Q: What does B3LYP give for Cd2SnGeN4 [I-4]?
A: The bulk modulus is 136 GPa.

Q: What does PET-MAD-S 1.6 (machine-learned potential) give for tetragonal LiCuGa2Se4 [I-4]?
A: The bulk modulus is 50 GPa.

Q: What does PET-OMat-S (machine-learned potential) give for trigonal ordered Ba0.5Ca0.5ZnGa [P-3m1]?
A: The bulk modulus is 37 GPa.

Q: What does DFT-PBEsol give for trigonal BaCa2Bi2 [P-3m1]?
A: The bulk modulus is 29 GPa.

Q: What does DFT-PBEsol give for cubic Mg2Sc6O [Fm-3m]?
A: The bulk modulus is 66 GPa.

Task: estimate the DFT-r2SCAN result for MnFeO3 [R3].
Answer: bulk modulus 196 GPa

Q: What does LC-ωPBE give for monoclinic MgVO2 [C2/m]?
A: The bulk modulus is 181 GPa.

Q: What does EAM (force field) give for orthorhombic TiMo7 [Cmmm]?
A: The bulk modulus is 233 GPa.